Q: What does SevenNet-0 (machine-learned potential) give for ZrSi4Ge5 [Imm2]?
A: The E_f is 0.11 eV per atom.

Task: estimate the DFT (PBE) result for intermetallic FeCoPdNi [P4mm].
Answer: V/N 12.5 Å^3/atom

Q: What does DFT (PBEsol) give for intermetallic CoPt4Ni3 [P4mm]?
A: The net magnetic moment μ is 0.68 μB/atom.

Q: What does HSEsol give for Pb2ZrTiO6 (PZT 50/50) [P4/mmm]?
A: The calculated minimum direct energy gap is 3.244 eV.

Task: estimate the HSE06@PBE result for cadmium mercury zinc sulfide (CdHgZn6S8) [P3m1].
Answer: calculated minimum direct energy gap 1.839 eV

Q: What does DFT-LDA give for vanadium silicide (VSi) [Cmmm]?
A: The E_f is -0.37 eV per atom.

Task: estimate the GLLB-SC result for SrPbSbI [R3m] (on the lattice of SrPbAsI).
Answer: calculated minimum direct energy gap 2.356 eV

Q: What does DFT (PBE) give for niobium vanadium oxide (NbVO5) [Cm] (+1.5% biaxial strain in the (001) plane)?
A: The hole eff. mass (directional harmonic avg.) is 2.184 m_0, the ΔE vs. the undeformed cell is 5.542 meV atom⁻¹ and the ⟨σ_∥⟩ (tension positive) is 4.444 GPa.

Q: What does DFT (PBE) give for ScHfCo4 [F-43m] (remark: doubtful: it includes the strain energy of another functional's geometry)?
A: The E_f is -0.33 eV per atom.

Q: What does DFT (PBEsol) give for CdGePAs [R3m] (-3% uniaxial strain along [0001])?
A: The a is 4.114 Å, the cell length c is 19.55 Å, the density ρ is 5.058 g/cc, the average nearest-neighbour interatomic distance is 2.436 Å, the shortest As–X distance (X in the first shell) is 2.363 Å and the maximum first-shell bond length around arsenic is 2.522 Å.

Q: What does rev-vdW-DF2 give for hafnium titanium sulfide (Hf3TiS8) [P-3m1] (remark: doubtful)?
A: The electron effective mass is 1.14 m_0.

Task: estimate the EAM (force field) result for intermetallic CoCu2Al [Immm].
Answer: V/N 12.8 Å^3/atom